First-principles data

Q: What does LDA on r2SCAN+rVV10 geometries give for a free-standing (100) film of 6 cation layers cut from polar orthorhombic (Pca21) ZrO2 (polar axis c, 1×2 cell, bare, doped with 2 Ga for Zr and 1 O vacancy per 51 Å² cell, dopants in the middle layers) (remark: not checked against measurements; the doped film is only metastable)?
A: The Ga incorporation energy per Ga (β-Ga2O3 in, monoclinic ZrO2 out) is 0.985 eV per Ga and the absolute value of the change in the vacuum potential jump on dopant incorporation is 0.63 eV.

Task: estimate the r2SCAN+rVV10 result for a free-standing wurtzite (P6_3mc) ZnO(0001) slab with 7 cation layers (2×2 cell, with 2 × (OH⁻ added on the positive face and H⁺ added on the negative face), doped with 1 Ga for Zn and 1 N for O per 36 Å² cell, dopants in the middle layers) (remark: not checked against measurements).
Answer: solution energy (taking up β-Ga2O3 and NH3 and giving off wurtzite ZnO and H2O) 1.514 eV per Ga